1. amorphous Ta2O5, reaction Ta-O + NH3 → Ta-NH2 + H-O of one molecule with one Ta-O bond, at one 2.13 Å bond picked as typical, with the attacked Ta bonded to 6 O, and the leaving O to 3 Ta at angles of 98° and 147° to the bond: transition-state theory on r2SCAN+rVV10 (remark: not checked against measurements; a learned potential made the glass; rough, as the saddle's unstable mode wasn't resolved; the attacked bond doesn't fully break; no tunnelling or back reaction) log10 of the frequency factor in s⁻¹ at 25 °C, zero-point term included 14.0, log10 of the frequency factor in s⁻¹ at 400 °C, zero-point term included 13.4, log10 of the frequency factor in s⁻¹ at 900 °C, zero-point term included 13.3
2. wurtzite GaN [P63mc, hexagonal], Mn_Ga, charge state -1, 5 unpaired electrons, free-carrier scattering neglected, defect concentration 1 × 10²⁰ cm⁻³, T = 300 K, RTA: HSE06 (partly with r2SCAN force constants) + T-matrix and Boltzmann transport (remark: the same calculation in r2SCAN missed its lab check on dopants that give free carriers; the defect's scattering is probably a little low; leaves out scattering by the defect's spin or reorientation) upper cutoff frequency for 50% of the cumulative phonon thermal conductivity 2.7 THz, cutoff phonon mean free path for 50% accumulation of κ_lat 550 nm
3. ZrO2 [P42/nmc], F on O's site: DD-RSH-CAM shortest F–Zr bond length, q = +1 2.17 angstrom, displacement of F from the lattice site in charge state +1 0.12 angstrom, shortest F–Zr bond length, q = -1 2.12 angstrom, displacement of F from the lattice site in charge state -1 0.43 angstrom
4. gas-phase dissociative ionization e⁻ + nPrSH → CH3CH2CHSH + H⁺ + 2 e⁻, parent molecule: 1-propanethiol: CCSD(T)//ωB97X-D3(BJ) (remark: not checked against measurements) thermodynamic energy threshold E_thr at 0 K 17.58 eV
5. zinc-blende AlAs [F-43m], interstitial P, in the lowest form on its migration path: PBEsol (remark: not checked against measurements) relaxation volume at charge -1, Fermi level at the top of the valence band 17.3 Å³, V_rel (q = -1, EF = CBM) 21.0 Å³
6. reaction MoCp(CO)* → Mo(CO)* + (Cp)* on Mo(110): harmonic transition-state theory on RPBE//rev-vdW-DF2 300 °C reverse rate constant per site at unit coverages, log10(k/s⁻¹) 5.7
7. bare Ru(0001), dicarbonyl(cyclopentadienyl)cobalt adsorbed on a full inhibitor layer of acetylacetone (enol) (bound by Hacac → C5H7O2* + ½ H2; 2.5 per nm²), less one molecule per cell,, 1.57 nm² cell: transition-state theory on r2SCAN+rVV10 (remark: not checked against measurements; with estimated vibrations) activation energy of non-dissociative desorption at 250 °C (Arrhenius) 0.73 eV, log10 of the desorption prefactor of the molecularly adsorbed species in s⁻¹ at 250 °C 17.2, common logarithm of k_des in s⁻¹ for the molecularly adsorbed species leaving intact at 150 °C 8.5, common logarithm of k_des in s⁻¹ for the molecularly adsorbed species leaving intact at 250 °C 10.1, common logarithm of k_des in s⁻¹ for the molecularly adsorbed species leaving intact at 350 °C 11.3
8. thermal ALD of Rh on Rh(111) from alternating pulses of (η5-C5H5)Rh(CO)2 and H2, doses: 10 Pa for 2 s then 100 Pa for 10 s, with 5 s purges: a mean-field microkinetic model on RPBE//rev-vdW-DF2 (worse than guessing on published processes) (remark: this model missed its lab check; the model has no sink for the precursor's carbon, so any that stays limits growth; no sign that the precursor is stable; near this end, may be a numerical spike; near this end, a gap in growth may be false, as a full layer can jam in the model) highest temperature of the ALD window, scanned from 50 to 400 °C 75 °C